Q: What does HSE06 give for a vacancy–nitrogen defect pair (V_O–N_O) in wurtzite zinc oxide (charge +2, spin 1/2, about Cs symmetry, nucleus: N with 4 Zn at 1.88 to 2.07 Å, part of the defect and with the most spin)?
A: The isotropic part of the nitrogen-14 hyperfine tensor is 20.4 MHz, the b(¹⁴N) in A∥ = a + 2b is 31.9 MHz, the e²Qq/h (¹⁴N) is 5.20 MHz, the EFG asymmetry parameter η is 0.08, the spin-up minus spin-down electron count in the atom's Voronoi cell is 0.694 electrons and the atomic s spin population ρ_s (PAW sphere) is 0.016 electrons.

Q: What does ωB97M-V//ωB97X-D3(BJ) give for the gas-phase dissociation OsMe4 → OsMe3 + CH3 (remark: not checked against measurements)?
A: The bond strength (BDE, 0 K) is 2.91 eV.

Q: What does ωB97M-V//PBE0-D3(BJ) give for the gas-phase reaction AlH2(NEtMe) → AlH3 + MeN=CHMe (remark: not checked against measurements)?
A: The 298 K reaction enthalpy is 169.9 kJ mol⁻¹, the ΔG_r at 298 K and 1 bar is 126 kJ mol⁻¹, the ΔG_r at 500 K and 1 bar is 96 kJ mol⁻¹ and the ΔG_r at 700 K and 1 bar is 66 kJ mol⁻¹.

Task: estimate the r2SCAN + spin-orbit coupling result for rock-salt lutetium monosulfide (r2SCAN lattice parameters and atomic positions).
Answer: average carrier speed at the Fermi level 10.4 ×10⁵ m/s

Q: What does ωB97M-V//r2SCAN+rVV10 give for the ligand transfer F* + Hacac → acac* + HF, which hands acac to a top Hf atom (originally bonded to 5 F and 1 O) on F-covered amorphous HfO2 (6.7 F atoms/nm²) (1.19 nm² surface cell) (remark: r2SCAN+rVV10 missed its lab check on barriers; a higher saddle may lie on the way; one patch of a glass that a learned potential made; the barrier may be largely the molecule's release from another site; the saddle may be that of another motion; the surface is metastable, as it has a lower form)?
A: The energy barrier from the adsorbed state is 1.26 eV, the energy of the TS referenced to the separated reactants is -0.37 eV and the reverse activation energy from an intermediate is 0.42 eV.

Q: What does r2SCAN+rVV10 give for a gain peak (mostly the Si-H stretch of SiH bonded to three Si) in the infrared difference spectrum (after less before, reacting groups only, field normal to the surface, 20 cm-1 line width) of the step SiH2Cl2(g) → SiHCl2* + H* (at two bonded surface atoms (bare Ge and bare Ge)) on Si(110) covered with hydrogen except at the reacting site (cell area 1.3 nm²) (remark: the product may have lower forms)?
A: The ν̃_harm is 2167 cm^-1.

Q: What does transition-state theory on r2SCAN+rVV10 give for TiCl4 adsorbed on bare (100) face of TiN (1.16 nm² supercell) (remark: not checked against measurements)?
A: The Arrhenius E_a for molecular desorption at 250 °C is 4.28 eV, the base-10 logarithm of the Arrhenius A factor for non-dissociative desorption in s⁻¹ at 250 °C is 18.5, the common logarithm of k_des in s⁻¹ for the molecularly adsorbed species leaving intact at 150 °C is -32.5, the common logarithm of k_des in s⁻¹ for the molecularly adsorbed species leaving intact at 250 °C is -22.7, the common logarithm of k_des in s⁻¹ for the molecularly adsorbed species leaving intact at 350 °C is -16.1 and the common logarithm of k_des in s⁻¹ for the molecularly adsorbed species leaving intact at 450 °C is -11.4.

Q: What does HSE06 (partly with r2SCAN force constants) + T-matrix and Boltzmann transport give for indium-site tin (Sn_In) in wurtzite indium nitride [P63mc] (q = +1, defect density 1×10²⁰ cm⁻³, without phonon-carrier scattering, orientational average) (remark: the same calculation in r2SCAN missed its lab check on dopants that give free carriers; the defect's scattering is probably a little low)?
A: The κ_L reduction at 300 K is 18 % and the additional thermal resistivity at 300 K is 1.7 m K/kW.

Task: estimate the LDA result for polar orthorhombic (Pca21) Hf0.5Zr0.5O2 with V on 12.5% of the cation sites and N on 6.25% of the anion sites (stress-free, one quasi-random Hf14Zr14V4O60N4 cell, uniform polarization reversal with oxygen crossing the cation planes, through Pbcm) (remark: the same calculation in r2SCAN+rVV10 missed its lab check; real films switch at far lower fields).
Answer: E_c,int from the path's maximum slope, forward direction 21.5 MV/cm and intrinsic coercive field from the maximum slope of the switching path, backward 12.0 MV/cm

Task: estimate the PBE0-D3(BJ)//ωB97X-D3(BJ) result for the product complex of the gas-phase reaction CoCp2 + Si(OH)(NH2)3 → Co(OSi(NH2)3)Cp + CpH (doublet; second reactant: a molecular model of a silanol on nitride; surface modeled: silicon nitride) (remark: not checked against measurements).
Answer: enthalpy relative to the separated reactants at 298 K 31.5 kJ mol⁻¹

Task: estimate the rev-vdW-DF2 on r2SCAN+rVV10 geometries result for the reaction Si-O + H2S → Si-SH + H-O of one molecule with one Si-O bond in vitreous SiO2 (lowest identified by screening such bonds) (remark: the same calculation in r2SCAN+rVV10 missed its lab check on reaction energies; a learned potential made the glass).
Answer: ΔE_rxn (vs. free molecule + empty glass, negative = favourable) 0.01 eV

Q: What does PBE0-D3(BJ)//ωB97X-D3(BJ) give for the gas-phase electron-impact dissociative ionization e + GaH3(NH3) → GaH2(NH3)⁺ + H + 2e (remark: not checked against measurements)?
A: The thermochemical threshold at 0 K is 9.02 eV.

Task: estimate the rev-vdW-DF2//r2SCAN+rVV10 result for the reaction [C4H10O3P]H* + HfCl4 → [C4H10O3P]HfCl3* + HCl at a full inhibitor layer of butylphosphonic acid (bound by BuPO3H2 + OH* → PC4H10O3* + H2O; 3.4 per nm²), less one molecule per cell, on a-TiO2 slab with 4.1 surface OH per nm² (1.46 nm² supercell) (remark: not checked against measurements; an unconfirmed saddle; one patch of a glass that a learned potential made; the reference layer relaxed to a lower form).
Answer: transition-state energy referenced to the reactants at infinite separation -0.53 eV and reaction barrier from the adsorbed state 0.65 eV

Task: estimate the HSE06 at r2SCAN's lattice result for an oxygen–hydrogen defect pair (O_i–H_i) in IGZO (InGaZnO4) [P2/m] (Ga and Zn ordered in rows, charge -1, C1 but nearly Cs symmetry, local vibrational mode: the highest of 4 found about its light atoms, mainly a stretch of O-H) (remark: the defect has a further local mode, which wasn't calculated).
Answer: ν_harm 3849 cm^-1

Task: estimate the rev-vdW-DF2 result for the CHCHCHCHCCH/Mo(111) adsorption system.
Answer: Bader charge on the adsorbate (net) -2.23 e, Δφ on adsorption at 1.2 nm² per adsorbate -0.21 eV and highest harmonic vibrational frequency of the adsorbate 3035 cm^-1

Task: estimate the RPBE//rev-vdW-DF2 result for CH2CHCCH* on the Mo/N-terminated β-Mo2N(001) surface (remark: the same calculation in rev-vdW-DF2 missed its lab check; the program warned about an electronic state).
Answer: adsorption energy E_ads (negative = bound) -2.21 eV and formation energy (reference species: CH4(g), H2(g)) 4.91 eV